Ti2PdTe3Se3 (R3) | revTPSS (remark: doubtful: it includes the strain energy of another functional's geometry) | E_form: -0.7 eV/atom
CuAu-ordered GaAlN2 | LDA | calculated minimum vertical band gap: 2.827 eV
MgTiGa2 (P4/mmm) | TASK | calculated band-gap energy: 0.0 eV
InCu (P63/mmc), at 5 GPa | LDA | D(E) averaged from about 0.2 eV below to about 0.2 eV above E_F: 0.430 states/eV per atom | average band velocity magnitude at E_F: 10.40 10⁵ m/s
Al4PAs3 (Pmm2), -4.5% uniaxial strain along [001], other dimensions held | SOGGA11-X | calculated band-gap energy: 3.5 eV
AuCuSb (F-43m) | LDA | lowest Γ-point phonon frequency excluding acoustic modes (imaginary reported as negative): 110.3 cm⁻¹
Sc4FeRu3In4 (Imm2) | PET-OMat-S (machine-learned potential) | volume: 18 Å3/atom
KRbLaYS4 (P2/m) | GGA-PBEsol | volume: 28 Å3/atom
La2CuAuZn4Ge2 (Amm2) | HSE06 | E_form: -0.6 eV/atom
Re3SnGe2 (P6/mmm), on the lattice of Mn3SnGe2 | rSCAN | D(E) averaged from about 0.2 eV below to about 0.2 eV above E_F: 0.678 states/eV per atom
LuVS4 (C2/c) | r²SCAN | E_form: -1.3 eV/atom
CsRbLi2ZrSe4 (P2) | AK13 | directional harmonic mean hole mass ⟨1/m_h*⟩⁻¹: 1.621 m₀
WFe2Ni (I4/mmm) | AM05 | D(E) averaged from about 0.2 eV below to about 0.2 eV above E_F: 0.982 states/eV per atom | average band velocity magnitude at E_F: 3.063 10⁵ m/s | spin polarization around the Fermi energy: -35.61 % | largest local spin magnetic moment μ_spin: 1.399 Bohr magnetons
Hf2SiC (P63/mmc), on the lattice of Hf2SiN | r²SCAN | lowest Γ-point phonon frequency excluding acoustic modes (imaginary reported as negative): 69.42 cm⁻¹
BaSr2SnO (P4/mmm) | r²SCAN | D_calc: 5.087 g cm⁻³ | average nearest-neighbor distance ⟨d_NN⟩: 2.841 Å | lattice parameter a: 5.224 Å | c-axis length: 5.350 Å | mean distance between the oxygen site and the 6 closest atoms: 2.633 Å
Au2AgGa (R-3m) | GGA-PBEsol | basal-plane resistivity scaling figure of merit (ρ_0λ): 8.800 10⁻¹⁶ Ω m² | c-axis resistivity–mean free path product: 10.83 10⁻¹⁶ Ω m²